Calculated properties

Crystal; Symmetry; Functional; Result; experiment
CsLuTe₅Zn₃; R3m, No. 160; HSE; calculated least direct gap 2.02 eV; -
F₃HgTl; Cmcm, No. 63; HSE; calculated least direct gap 3.03 eV; -
Bi₃Cl₂F₃O₂; P1̄, No. 2; HSE; calculated least direct gap 4.76 eV; -
TaCl4; C2/m; HSE; calculated least direct gap 2.20 eV; -
KNbO₆Y₂; Pnnm, No. 58; r²SCAN; calculated least direct gap 4.16 eV; -
Ag₃ClS; R32, No. 155; HSE; calculated least direct gap 2.04 eV; -
Cr₃Ga₂O₈; C2/m, No. 12; HSE; "calculated least direct gap 2.05 eV; density 5.00 g/cm³"; -
Rb3CoO3I; P63/m; r²SCAN+U+rVV10; calculated least direct gap 1.63 eV; -
CaCs₄F₁₂Mg₃; R3̄m, No. 166; HSE; calculated least direct gap 9.22 eV; -
ClCs₂F₃Pd; Amm2, No. 38; HSE; calculated least direct gap 3.90 eV; -
BaCdO₆Si₂; C2/c, No. 15; HSE; calculated least direct gap 5.48 eV; -
trirutile F₆Fe₂Li; P4₂nm, No. 102; r²SCAN+U; calculated least direct gap 0.98 eV; -
Bi₂I₁₀Sn₅; R3̄m, No. 166; HSE; calculated least direct gap 0.59 eV; -
Cu₃K₃P₂; R3̄m, No. 166; GGA-PBE; calculated least direct gap 1.32 eV; -
gold(I) cyanide; P6mm, No. 183; r²SCANh; "calculated least direct gap 2.58 eV; calculated band gap with spin-orbit coupling 2.03 eV; density 6.99 g/cm³; energy above competing phases 362 meV/atom"; density 7.2 g/cm³ (hexagonal, 298 K)
Ca₂FFeGaO₅; Cc, No. 9; r²SCAN+U; calculated least direct gap 0.77 eV; -